First-principles data

compound, space group, case, method, remark, surface energy [J m-2]
CdHg2ZnS4(100) surface, I-42m, 14.3 Å slab, SevenNet-0 (machine-learned potential), -, 0.57
Zr2Ga(10-10) surface, P63/mmc, 12.5 Å slab, DFT-LDA, doubtful: it includes the strain energy of another functional's geometry, 2.17